DFT results

- orthorhombic GePb$_{3}$C$_{4}$ (space group #25): rev-vdW-DF2 calculated band-gap energy 0.00 eV
- L10 TiAl, -1% uniaxial deformation along [100]: DFT-PBE DOS near E$_{F}$ (about ±0.2 eV) 0.902 states/eV per atom, average Fermi velocity 3.716 10⁵ m/s, ΔE vs. the undeformed cell 0.876 meV per atom, uniaxial stress (tension positive) -1.696 GPa
- tetragonal lithium palladium hydride Li$_{2}$PdH$_{4}$ (space group #139), (001) in-plane biaxial strain of +3%: MACE-MPA-0 (machine-learned potential) cell volume per atom 10.3 Å3/atom
- hexagonal niobium carbide NbC$_{2}$ (space group #191), lattice fixed to that of NbB$_{2}$: WC DOS near E$_{F}$ (about ±0.2 eV) 0.507 states/eV per atom, average Fermi velocity 7.625 10⁵ m/s
- NbW (space group Cmmm): PET-MAD-S 1.6 (machine-learned potential) incompressibility 174 GPa
- cubic MnZn$_{4}$ intermetallic (space group #229), +1% uniaxial deformation along [001]: DFT-PBEsol (remark: not the ground state) magnetic moment 0.00 μB per atom
- hexagonal GeSiO$_{4}$ (space group #173), +3% uniaxial deformation along [0001]: DFT-PBEsol mean ε$_{trans}$ -1.151 %
- orthorhombic iron cobalt boride Fe$_{3}$CoB$_{2}$ (space group #42): DFT (r2SCAN) DOS near E$_{F}$ (about ±0.2 eV) 0.569 states/eV per atom, spin polarisation of the electronic states near the Fermi level -43.71 %, maximum spin magnetic moment on a single atom 2.337 Bohr magnetons
- hexagonal WSi2 (space group P6222), +0.8% biaxial strain in the (0001) plane: HSEsol calculated E$_{g}$ (direct) 1.083 eV
- trigonal scandium indium nitride Sc$_{2}$InN$_{3}$ (space group #164), at p = 1.5 GPa: DFT-PBEsol calculated band-gap energy 0.99 eV
- trigonal ZrPtS$_{2}$Se$_{2}$ (space group #156): DFT (LDA) DOS near E$_{F}$ (about ±0.2 eV) 0.159 states/eV per atom
- trigonal GeV$_{7}$C$_{7}$Sn (space group #156): DFT-PBE cell volume per atom 12.7 Å3/atom
- tetragonal tungsten niobium oxide WNbO$_{4}$ (space group #113): CHGNet 0.3.0 (machine-learned potential) (remark: doubtful: it relaxed to a cell whose proportions differ from the given one's by over 8%) lowest zone-center optical phonon frequency (negative if imaginary) 69.39 cm⁻¹
- rhombohedral CdZn$_{3}$SSe$_{3}$ (space group #160), +2% uniaxial deformation along [1$\bar{1}$00]: DFT (r2SCAN) calculated band-gap energy 1.61 eV
- orthorhombic SnGeO$_{4}$ (space group #31), +2% uniaxial deformation along [100]: DFT-PBEsol longest Sn–neighbour distance in the first coordination sphere 2.071 Å, mean ε$_{trans}$ -0.682 %
- tin oxide SnO, two-dimensional crystal, ε$_{xx}$ = +4%, other strain components zero, x ∥ shortest lattice vector: DFT-PBEsol ionization potential 5.36 eV